Computed values

Na4P2Se6 (Cmce) | r²SCAN+rVV10 | electron mass (along a) 0.41 m_e | electron mass (along b) 0.46 m_e | electron mass (along c) 0.48 m_e
PaIrSn (F-43m) | r²SCAN | theoretical least direct gap 0.43 eV | theoretical band gap with spin-orbit coupling 0.07 eV